When AgTcF$_{7}$ in Pc, #7 is calculated with r2SCAN+rVV10, the formation enthalpy is -1.96 eV per atom.
We ran DFT-PBE on NaVO3 in Pnma and found that its formation enthalpy is -2.31 eV per atom. In experiments on NaVO3 (C2/c), the formation enthalpy is -1151 kJ/mol (298 K).
When NbRh$_{3}$B in Pm$\bar{3}$m, #221 is calculated with DFT-r2SCAN, the formation enthalpy is -0.30 eV per atom.
We ran DFT-r2SCAN on SrGeO$_{3}$ in P2$_{1}$2$_{1}$2$_{1}$, #19 and found that its formation enthalpy is -2.48 eV per atom.
When WNiB in Pnma, #62 is calculated with DFT-r2SCAN, the formation enthalpy is -0.37 eV per atom.
We ran DFT-r2SCAN on Cu$_{7}$O$_{8}$ in Immm, #71 and found that its formation enthalpy is -0.66 eV per atom.
We ran r2SCAN+U on CaMn$_{4}$O$_{5}$ in R$\bar{3}$m, #166 and found that its formation enthalpy is -2.22 eV per atom.
We ran DFT-PBE on NiRu$_{3}$Os$_{2}$Ir$_{2}$ in Cmmm, #65 and found that its formation enthalpy is 0.08 eV per atom.
We ran DFT-r2SCAN on RhPtGe in Pnma and found that its formation enthalpy is -0.44 eV per atom.
When cubic perovskite RbMgF$_{3}$ is calculated with DFT-r2SCAN, the formation enthalpy is -3.54 eV per atom.
We ran DFT-PBE on KHf$_{2}$S$_{4}$ in P2/m, #10 (without spin polarization) and found that its formation enthalpy is -1.59 eV per atom.
When CeCo3B2 in P6/mmm (no spin) is calculated with DFT-r2SCAN, the formation enthalpy is -0.38 eV per atom.
When NaAlPoTe in I2$_{1}$2$_{1}$2$_{1}$, #24 is calculated with HSEsol, the formation enthalpy is -0.68 eV per atom.
We ran PBE0 on scheelite LiYF$_{4}$ and found that its formation enthalpy is -3.95 eV per atom.
We ran DFT-r2SCAN on Li$_{2}$CuHfO$_{4}$ in I$\bar{4}$m2, #119 and found that its formation enthalpy is -2.39 eV per atom.
We ran r2SCAN+rVV10 on CsLiHg$_{2}$S$_{3}$ in R3m, #160 and found that its formation enthalpy is -0.76 eV per atom.
We ran HSE06+D3 on TlNO2 in Amm2 and found that its formation enthalpy is -0.42 eV per atom. Experimentally, TlNO2 (cubic, Pm-3m) has a formation enthalpy of -142 kJ/mol (298 K).
We ran DFT-PBE on BaWSiN$_{4}$ in I$\bar{4}$, #82 and found that its formation enthalpy is -0.85 eV per atom.
We ran DFT-r2SCAN on Gd3FeO6 in Cmc21 and found that its formation enthalpy is -3.24 eV per atom.
We ran DFT-PBE on ordered Ga$_{0.5}$Al$_{0.5}$N in P3m1, #156 and found that its formation enthalpy is -0.90 eV per atom.
When Mg3WN4 in P-43m is calculated with DFT-r2SCAN, the formation enthalpy is -0.51 eV per atom.
We ran DFT-PBE on YMgAg in P$\bar{6}$2m, #189 and found that its formation enthalpy is -0.30 eV per atom.
When FeTaO$_{4}$ in P2/c, #13 is calculated with DFT-PBE, the formation enthalpy is -2.14 eV per atom.
We ran DFT-r2SCAN on Gd2Rh4CdPb in P4/mmm and found that its formation enthalpy is -0.58 eV per atom.